DFT results

[ωB97M-V//ωB97X-D3(BJ)] electron-attachment-induced cleavage of vapor-phase GeBrI into neutral GeBr and the atomic iodine anion (remark: not checked against measurements): thermodynamic threshold energy at 0 K = -0.31 eV